{"formula": "YTeO3(NO3)", "sg": "Cmce", "xc": "r2SCAN and r2SCAN+rVV10", "static k value": 9.5}
{"formula": "Ba6Sc2Al4O15", "sg": "P2/c", "xc": "r²SCAN", "Ba phonon band center [cm^-1]": 107, "Sc phonon band center [cm^-1]": 269, "Al phonon band center [cm^-1]": 484, "O phonon band center [cm^-1]": 395}
{"formula": "ordered TiGe1.5Si0.5", "sg": "Pmma", "xc": "r²SCAN", "plasma frequency [eV]": 3.0, "vF,rms [×10⁶ m/s]": 0.46, "ω_log [meV]": 25, "α²F(ω)/ω-weighted RMS phonon energy [meV]": 29, "EPC constant λ × second moment of the phonon energy ⟨ω²⟩ [meV²]": 160, "λ-weighted median phonon energy [meV]": 30}
{"formula": "MnTiGeO6", "sg": "P42nm", "xc": "r2SCAN+U", "square root of the per-axis mean-square displacement (MSD) of Mn at 298 K [Å]": 0.050, "square root of the per-axis mean-square displacement (MSD) of Ti at 298 K [Å]": 0.060, "square root of the per-axis mean-square displacement (MSD) of Ge at 298 K [Å]": 0.054, "square root of the per-axis mean-square displacement (MSD) of O at 298 K [Å]": 0.066}
{"formula": "Mg3HgSe4", "sg": "P-43m", "case": "electrons", "xc": "r2SCAN + SOC", "maximum PF/τ at 300 K [×10¹⁰ W/(m K² s)]": 1.7, "maximum PF/τ at 600 K [×10¹⁰ W/(m K² s)]": 5.7, "maximum PF/τ at 900 K [×10¹⁰ W/(m K² s)]": 12}
{"formula": "KHoW2O8", "sg": "C2/c", "xc": "r²SCAN", "K phonon band center [cm^-1]": 127, "Ho phonon band center [cm^-1]": 135, "W phonon band center [cm^-1]": 203, "O phonon band center [cm^-1]": 468}
{"formula": "Cu2MgSnSe4", "sg": "I-4", "case": "electrons", "xc": "HSE06 + SOC", "S (600 K, doping 1e+18 cm⁻³) [uV/K]": -338, "S (600 K, doping 1e+19 cm⁻³) [uV/K]": -166, "S (600 K, doping 1e+20 cm⁻³) [uV/K]": -99}
{"formula": "O3-LiCrO2", "xc": "r2SCAN+U", "calculated smallest valence-to-conduction band separation at the same k-point [eV]": 3.47}